Simulation summary

C10H18MgN12O6 (P-1) by r2SCAN+rVV10 → shear modulus 6.5 GPa, Young's modulus 18.0 GPa, Poisson ratio 0.38, density 1.70 g/cm³, hydrostatic bulk modulus 15.9 GPa, universal anisotropy index 26
La₂Ni₄GaP₃ (No. 115) by r²SCAN → shear modulus 71.3 GPa, Young's modulus 182 GPa, Poisson ratio 0.28, density 7.16 g/cm³, hydrostatic bulk modulus 135 GPa, universal anisotropy index 0.40
La₂Y₃In₄ (No. 14) by r²SCAN → shear modulus 31.0 GPa, Young's modulus 78.2 GPa, Poisson ratio 0.26, density 6.03 g/cm³, hydrostatic bulk modulus 55.0 GPa, universal anisotropy index 0.43
Eu₂Zn₂P₃ (No. 12) by r²SCAN → shear modulus 45.7 GPa, Young's modulus 112 GPa, Poisson ratio 0.22, density 6.04 g/cm³, hydrostatic bulk modulus 66.1 GPa, universal anisotropy index 0.19